bixbyite dysprosia, Ru in an interstitial position
functional: r²SCAN with HSE06 band edges
remark: a lower state may be missing; less sure for a partly filled d or f shell; the host's gap may be too narrow
transition level above valence band (+2/+1): 3.60 eV
transition level below conduction band (+2/+1): 1.85 eV
transition level above valence band (+1/0): 4.14 eV
transition level below conduction band (+1/0): 1.32 eV
transition level above valence band (0/-2): 4.73 eV
transition level below conduction band (0/-2): 0.72 eV

indium(III) phosphide, P-on-In antisite defect, spin-polarized, total moment 0 μB at charge state +2 and 1 μB at charge state +1
functional: r2SCAN
remark: this method missed its lab check
transition level above valence band (+2/+1): 0.69 eV
transition level below conduction band (+2/+1): 0.34 eV

4H-silicon carbide (space group P63mc), pair made of N substituting for C and Be substituting for Si, most stable geometry for each charge state
functional: DD-r²SCAN
remark: not checked against measurements
transition level above valence band (0/-1): 0.71 eV
pressure coefficient of the transition level's height above the valence band (0/-1): -2 meV/GPa
pressure coefficient of the transition level's depth below the conduction band (0/-1): 5 meV/GPa

hafnium orthosilicate (space group I41/amd), Pt substituting for Si
functional: r²SCAN with HSE06 band edges
remark: spin-orbit coupling matters here, and is left out; less sure for a partly filled d or f shell; the host's gap may be too narrow
transition level above valence band (+2/+1): 0.68 eV
transition level below conduction band (+2/+1): 6.57 eV
transition level above valence band (+1/0): 1.78 eV
transition level below conduction band (+1/0): 5.46 eV
transition level above valence band (0/-1): 3.31 eV
transition level below conduction band (0/-1): 3.93 eV

alpha-quartz germania (space group P3121), pair made of a Ge vacancy and Hf substituting for Ge, most stable geometry for each charge state
functional: HSE06
remark: not checked against measurements
transition level above valence band (0/-1): 2.82 eV

gallium(III) nitride, pair made of a Ga vacancy and Cd substituting for Ga, spin-polarized, total moment 1 μB at charge state +1 and 0 μB at charge state 0
functional: HSE06
remark: the same atoms are lower as another defect
transition level above valence band (+1/0): 1.06 eV
transition level below conduction band (+1/0): 2.16 eV

α-quartz SiO2 (space group P3221), C on O's site next to F on O's site, net spin 0 μB at charge +3 and 1 μB at charge +2
functional: r2SCAN
remark: one charge is never the lowest (negative U); the pair isn't bound at some charges; an unsure charge correction; this method missed its lab check
transition level above valence band (+3/+2): 0.32 eV
transition level below conduction band (+3/+2): 6.29 eV

alpha-arsenic selenide, Bi substituting for Se, 4e Wyckoff site, 2 As neighbours, mean distance 2.45 Å
functional: DD-RSH-CAM
remark: spin-orbit coupling matters here, and is left out; this method missed its lab check
transition level above valence band (+1/0): 0.70 eV
transition level below conduction band (+1/0): 1.46 eV
transition level above valence band (0/-1): 1.21 eV
transition level below conduction band (0/-1): 0.95 eV

lead atom replacing molybdenum in a free-standing 2H-MoS2 monolayer
functional: dielectric-dependent range-separated hybrid r²SCAN
remark: such values missed their lab check
transition level above valence band (-1/-2): 2.41 eV
transition level below conduction band (-1/-2): 0.34 eV
transition level relative to the vacuum level (-1/-2): -4.25 eV

Ga7AlAs8 (space group F-43m), Ir on Ga's site, an ordered alloy, on the 4a site with 4 As neighbours at a mean 2.46 Å
functional: G0W0@r²SCAN + r²SCAN relaxation energies
remark: spin-orbit coupling matters here, and is left out; less sure for a partly filled d or f shell; a charge may not be stable; not converged with the cell's size; not checked against measurements
transition level above valence band (+2/+1): 0.19 eV

normal spinel magnesium aluminum oxide, Li substituting for Al
functional: HSE06
remark: the host's gap may be too narrow
transition level above valence band (+1/0): 0.77 eV
transition level below conduction band (+1/0): 6.41 eV
transition level above valence band (0/-1): 1.49 eV
transition level below conduction band (0/-1): 5.69 eV
transition level above valence band (-1/-2): 1.81 eV
transition level below conduction band (-1/-2): 5.38 eV

an extra Sn atom in amorphous SiO2 with one OH group to six Si, mean over cells' lowest sites
functional: DD-PBE0 on r²SCAN geometries
remark: not checked against measurements; the glass is a bond-switching model
transition level above valence band (+2/0): 5.42 eV

ordered Hf0.5Zr0.5O2 (space group Pc), pair made of Y substituting for Hf and N substituting for O, ordered alloy, ground-state structure in each charge state
functional: HSE06
remark: its two charges lie on unlike sites or axes; not checked against measurements
transition level above valence band (+3/+2): 1.39 eV
pressure coefficient of the transition level's height above the valence band (+3/+2): -17 meV/GPa
pressure coefficient of the transition level's depth below the conduction band (+3/+2): 28 meV/GPa

cubic scandia, Co in an interstitial position
functional: G0W0@r²SCAN + r²SCAN relaxation energies
remark: a lower state may be missing; less sure for a partly filled d or f shell; a charge may not be stable; an unsure finite-size correction; the carriers may be the host's own; the host's gap may be too narrow; not converged with the cell's size; not checked against measurements
transition level above valence band (+4/+3): -0.19 eV

baddeleyite (zirconium dioxide), pair made of the O self-interstitial and Nb substituting for Zr, most stable geometry for each charge state
functional: DD-r²SCAN
remark: not checked against measurements
transition level above valence band (-1/-2): 4.59 eV
pressure coefficient of the transition level's height above the valence band (-1/-2): 25 meV/GPa
pressure coefficient of the transition level's depth below the conduction band (-1/-2): -23 meV/GPa

m-hafnia, pair made of F in an interstitial position and S substituting for O, most stable geometry for each charge state
functional: DD-r²SCAN
remark: not checked against measurements
transition level above valence band (+1/-1): 3.13 eV
pressure coefficient of the transition level's height above the valence band (+1/-1): -22 meV/GPa
pressure coefficient of the transition level's depth below the conduction band (+1/-1): 30 meV/GPa

zinc(II) oxide, Re substituting for Zn, spin-polarized, total moment 2 μB at charge state +3 and 3 μB at charge state +2
functional: r2SCAN
remark: this method missed its lab check
transition level above valence band (+3/+2): 1.21 eV
transition level below conduction band (+3/+2): 0.05 eV

ordered In0.75Al0.25As (space group P-43m), Ru substituting for Al, alloy with an ordered atomic arrangement
functional: DD-RSH-CAM
remark: spin-orbit coupling matters here, and is left out; less sure for a partly filled d or f shell; a charge may not be stable
transition level above valence band (0/-1): 1.04 eV
transition level below conduction band (0/-1): 0.11 eV

sapphire (aluminum oxide), Pt substituting for Al, spin-polarized, total moment 2 μB at charge state -1 and 1 μB at charge state -2
functional: r2SCAN
remark: one charge is never the lowest (negative U); this method missed its lab check
transition level above valence band (-1/-2): 5.35 eV
transition level below conduction band (-1/-2): 1.80 eV

ordered Mg0.25Zn0.75Se (space group P-43m), Ta in an interstitial position, alloy with an ordered atomic arrangement
functional: DD-RSH-CAM
remark: a lower state may be missing; spin-orbit coupling matters here, and is left out; less sure for a partly filled d or f shell; a charge may not be stable; an unsure finite-size correction; this method missed its lab check
transition level above valence band (+5/+3): 0.04 eV
transition level below conduction band (+5/+3): 3.33 eV

an adatom of Al on free-standing monolayer arsenene (buckled honeycomb)
functional: r²SCAN+rVV10
remark: such values missed their lab check
transition level above valence band (+1/0): 0.87 eV
transition level below conduction band (+1/0): 1.05 eV
transition level relative to the vacuum level (+1/0): -4.80 eV
transition level above valence band (0/-1): 1.67 eV
transition level below conduction band (0/-1): 0.25 eV
transition level relative to the vacuum level (0/-1): -4.00 eV

aluminum nitride, pair made of H in an interstitial position and B substituting for Al, total magnetization (μB): 1 for q = 0, 0 for q = -1, metastable minimum for q = -1
functional: r2SCAN
remark: one charge is never the lowest (negative U); this method missed its lab check
transition level above valence band (0/-1): 4.37 eV
transition level below conduction band (0/-1): 0.53 eV

silicon carbodiimide nitride (space group Aea2), Fe substituting for C
functional: r²SCAN with HSE06 band edges
remark: less sure for a partly filled d or f shell; an unsure finite-size correction; the carriers may be the host's own; a charge may not be stable; the host's gap may be too narrow; this method missed its lab check
transition level above valence band (-2/-3): 4.54 eV
transition level below conduction band (-2/-3): 1.23 eV

β-Si3N4 (space group P63/m), C on Si's site next to Hf on Si's site, net spin 0 μB at charge -2 and 1 μB at charge -3
functional: HISS
remark: it has rearranged away from the named sites; this method missed its lab check
transition level above valence band (-2/-3): 5.21 eV
transition level below conduction band (-2/-3): 1.41 eV